Simulation summary

When rhombohedral CdGeO3 (cadmium metagermanate) (R-3) (same cell size and shape as ZnGeO3) is calculated with HSE06, the calculated Eg (direct) is 4.620 eV. We ran HSE06 on monoclinic Sr8PtAu (C2/m) and found that its N(E) within ~0.4 eV of EF is 0.780 states/eV per atom, its largest normal-mode wavenumber at the simulation cell's Brillouin-zone center is 123.9 cm-1 and its energy of mixing ΔE_mix (reference states: Sr4Pt and Sr4Au, both in space group P2/m) is 1.136 meV atom⁻¹. We ran EAM (force field) on Pt2Au (Immm) and found that its volume per atom is 15.6 Å3/atom. We ran r2SCAN on trigonal SnGe2STe2 (P3m1) and found that its harmonic average of the effective mass of holes over crystal directions is 0.232 mₑ. We ran PBEsol on Nb2BP (P63/mmc) and found that its formation enthalpy is -0.91 eV per atom. When tetragonal SmSb2O4Br (P4/mmm) is calculated with HSE06, the calculated band-gap energy is 0.00 eV. We ran LDA on tetragonal Ti2CoAl2 (I4mm) and found that its N(E) within ~0.4 eV of EF is 0.788 states/eV per atom. We ran r2SCAN on tetragonal OsGa3 (P42/mnm) ((001) plane strained biaxially by +2.4%) and found that its elastic strain energy is 14.17 meV atom⁻¹ and its average in-plane normal stress (+ tensile, − compressive) is 5.114 GPa.